First-principles data

otherwise H-terminated Ge(110), reaction CH3* + H* → CH4(g) (recombinative desorption) at two bonded surface atoms (Ge-CH3 and Sn-H), cell cross-section 1.36 nm² parallel to the surface
functional: HSE06-D3(BJ)//r2SCAN+rVV10
remark: not checked against measurements; the surface rearranged as it relaxed
reaction energy including product desorption: 0.62 eV
reaction energy, final state = products on the surface before desorption: 0.42 eV
energy of desorption of the gaseous product: 0.20 eV